Simulation summary

| Compound | Symmetry | Case | Functional | Result | expt. |
|---|---|---|---|---|---|
| K2Au3Pb | Pmma | - | DFT-r2SCAN | density 8.43 g/cm³; energy above competing phases 13 meV/atom; cohesive energy 2.81 eV/atom; states at Fermi level 0.37 per eV per atom | - |
| Cd2ZnSe3 | Cc | - | r2SCAN+rVV10 | density 5.56 g/cm³; energy above competing phases 5 meV/atom; cohesive energy 2.83 eV/atom | - |
| clinopyroxene NaGe2VO6 | - | - | r2SCAN+U | density 4.52 g/cm³; energy above competing phases -21 meV/atom | - |
| KZr5Te10 | P-1 | - | r2SCAN+rVV10 | density 4.98 g/cm³; energy above competing phases 21 meV/atom; cohesive energy 4.57 eV/atom; states at Fermi level 0.38 per eV per atom | - |
| HgGa2Se2 | R-3m | - | optB86b-vdW | density 6.09 g/cm³; energy above competing phases 31 meV/atom | - |
| PdRh2Se4 | Fd-3m | - | r2SCAN+rVV10 | density 7.51 g/cm³; energy above competing phases 17 meV/atom; cohesive energy 4.31 eV/atom; states at Fermi level 0.45 per eV per atom | - |
| Mo2IrB2 | Pnnm | - | DFT-PBEsol | density 12.20 g/cm³; energy above competing phases 41 meV/atom; states at Fermi level 0.49 per eV per atom | - |
| ThTaGe2 | Pnma | - | r2SCAN+rVV10 | density 11.08 g/cm³; energy above competing phases 133 meV/atom; cohesive energy 6.24 eV/atom; states at Fermi level 0.56 per eV per atom | - |
| Cr3C2 (chrome carbide) | Cmcm | - | DFT-PBEsol | density 6.89 g/cm³; energy above competing phases 37 meV/atom; states at Fermi level 0.68 per eV per atom | Cr3C2 (Pnma): density = 6.7 g/cm³ (298 K) |
| Sc2Fe3Ru | P63/mmc | - | r2SCAN+rVV10 | density 6.63 g/cm³; energy above competing phases 20 meV/atom; cohesive energy 5.23 eV/atom; states at Fermi level 0.43 per eV per atom | - |
| NaRh2O4 | Pnma | - | DFT-r2SCAN | density 6.63 g/cm³; energy above competing phases -26 meV/atom; cohesive energy 4.54 eV/atom; states at Fermi level 0.18 per eV per atom | - |
| TaV | Cmmm | spin-restricted | DFT-r2SCAN | density 12.16 g/cm³; cohesive energy 6.22 eV/atom; states at Fermi level 1.68 per eV per atom | - |
| Mg8ScIr7F48 | R-3 | - | DFT-r2SCAN | density 5.14 g/cm³; energy above competing phases 7 meV/atom; cohesive energy 4.35 eV/atom; states at Fermi level 0.33 per eV per atom | - |
| Sr3SnCl8 | I4/mmm | - | DFT-r2SCAN | density 3.26 g/cm³; energy above competing phases 17 meV/atom; cohesive energy 3.97 eV/atom | - |
| MnFe6Ga6 | R-3m | - | DFT-r2SCAN | density 7.62 g/cm³; energy above competing phases 88 meV/atom; cohesive energy 3.77 eV/atom; states at Fermi level 0.45 per eV per atom | - |
| AcGe2 | I41/amd | - | DFT-r2SCAN | density 7.87 g/cm³; energy above competing phases -16 meV/atom; cohesive energy 4.47 eV/atom; states at Fermi level 0.38 per eV per atom | - |
| Bi24NbAs7S48 | P1 | - | r2SCAN+rVV10 | density 5.80 g/cm³; energy above competing phases 60 meV/atom; cohesive energy 3.32 eV/atom | - |
| Cu16MnFe8Si7Se32 | C2 | - | DFT-r2SCAN | density 5.21 g/cm³; energy above competing phases 31 meV/atom; cohesive energy 3.76 eV/atom; states at Fermi level 0.22 per eV per atom | - |
| Na6UMo4O18 | P-1 | - | DFT-r2SCAN | density 4.00 g/cm³; energy above competing phases 15 meV/atom; cohesive energy 5.31 eV/atom | - |
| Hf8Si(CN2)3N10 | C2/m | spin-restricted | r2SCANh | density 8.11 g/cm³ | - |
| Ca3Ru2O7 | Cmc21 | - | r2SCAN+U | density 4.91 g/cm³; energy above competing phases -3 meV/atom | - |
| La4IrO7 | C2/m | - | DFT-r2SCAN | density 7.66 g/cm³; energy above competing phases 60 meV/atom; cohesive energy 6.71 eV/atom; states at Fermi level 0.17 per eV per atom | - |
| LaPdIn5 | P4/mmm | - | DFT-PBEsol | density 8.12 g/cm³; energy above competing phases -4 meV/atom; states at Fermi level 0.43 per eV per atom | - |
| K2WO4 | C2/m | - | DFT-r2SCAN | density 4.24 g/cm³; energy above competing phases -105 meV/atom; cohesive energy 5.38 eV/atom | density = 4.208 g/cm³ (monoclinic) |